DFT results

compound, case, theory, remark, Hf 4f7/2 core-level shift with respect to the substrate line [eV]
"hydroxylated monoclinic HfO2(-111) surface (2.3 terminal OH/nm², 2.3 bridging OH/nm²)", "surface Hf atom (bonded to 6 O, and to N of the adsorbate; 1.8 Å below the adsorbate-free surface's top heavy atom) beside intact adsorbed 1,2,4-triazole, coverage 0.76 per nm²", HSE06 ΔSCF on r2SCAN+rVV10 geometries, "its lab check passed, but had no case like this; less sure for a transition metal in a compound", 0.12